Calculated properties

Calculations on niobium incorporated on the tantalum sublattice in RuTaSr2O6 (space group Fm-3m) (1 in 4) with r2SCAN meta-GGA yield a unit cell dimension a of 7.975 Å, a mean distance between the dopant and its 6 nearest neighbours of 1.978 Å and a volume change per atom of -0.099 %.